Within G0W0 from r²SCAN, P₄O₆S₄ (I4̄c2, No. 120) (start: r²SCAN) is found to have a smallest vertical quasi-particle gap at the G₀W₀ level with an r²SCAN reference of 6.88 eV and a minimum direct gap minus fundamental gap from G0W0 on top of r2SCAN of 0.00 eV. Within G0W0 from r²SCAN, NaZnVO4 (Pc) is found to have a smallest vertical quasi-particle gap at the G₀W₀ level with an r²SCAN reference of 5.92 eV and a minimum direct gap minus fundamental gap from G0W0 on top of r2SCAN of 0.00 eV. Within G0W0 from r²SCAN, HgAsS₃ (P1̄, No. 2) (start: r²SCAN) is found to have a smallest vertical quasi-particle gap at the G₀W₀ level with an r²SCAN reference of 2.75 eV and a minimum direct gap minus fundamental gap from G0W0 on top of r2SCAN of 0.38 eV. Hg2SnCl6 (C2/m) (start: r²SCAN) was studied in G0W0 from r²SCAN, where its smallest vertical quasi-particle gap at the G₀W₀ level with an r²SCAN reference equals 3.57 eV and its minimum direct gap minus fundamental gap from G0W0 on top of r2SCAN equals 0.28 eV. Within G0W0 from r²SCAN, Na₂LuInO₄ (C2/m, No. 12) (start: r²SCAN) is found to have a smallest vertical quasi-particle gap at the G₀W₀ level with an r²SCAN reference of 4.96 eV and a minimum direct gap minus fundamental gap from G0W0 on top of r2SCAN of 0.14 eV. Within G0W0 from r²SCAN, Mg₂BeP₂ (P3m1, No. 156) (start: r²SCAN) is found to have a smallest vertical quasi-particle gap at the G₀W₀ level with an r²SCAN reference of 2.98 eV and a minimum direct gap minus fundamental gap from G0W0 on top of r2SCAN of 1.23 eV. RbHTeO₃ (P1, No. 1) was studied in G0W0 from r²SCAN, where its smallest vertical quasi-particle gap at the G₀W₀ level with an r²SCAN reference equals 6.37 eV and its minimum direct gap minus fundamental gap from G0W0 on top of r2SCAN equals 0.11 eV. Within G0W0 from r²SCAN, ordered Mg₀.₅Cd₀.₅O (R3̄m, No. 166) (start: r²SCAN) is found to have a smallest vertical quasi-particle gap at the G₀W₀ level with an r²SCAN reference of 3.94 eV and a minimum direct gap minus fundamental gap from G0W0 on top of r2SCAN of 0.55 eV. CsTlTi₂O₅ (Cm, No. 8) (start: r²SCAN) was studied in G0W0 from r²SCAN, where its smallest vertical quasi-particle gap at the G₀W₀ level with an r²SCAN reference equals 4.74 eV and its minimum direct gap minus fundamental gap from G0W0 on top of r2SCAN equals 0.00 eV. Within G0W0 from r²SCAN, Rb₂SeCl₆ (Fm3̄m, No. 225) (start: r²SCAN) is found to have a smallest vertical quasi-particle gap at the G₀W₀ level with an r²SCAN reference of 4.46 eV and a minimum direct gap minus fundamental gap from G0W0 on top of r2SCAN of 0.28 eV. Within G0W0 from r²SCAN, In₂(NO₂)Cl₅ (Amm2, No. 38) (start: r²SCAN) is found to have a smallest vertical quasi-particle gap at the G₀W₀ level with an r²SCAN reference of 5.07 eV and a minimum direct gap minus fundamental gap from G0W0 on top of r2SCAN of 0.04 eV. PdPtSBr₂ (Cm, No. 8) (start: r²SCAN) was studied in G0W0 from r²SCAN, where its smallest vertical quasi-particle gap at the G₀W₀ level with an r²SCAN reference equals 1.94 eV and its minimum direct gap minus fundamental gap from G0W0 on top of r2SCAN equals 0.44 eV.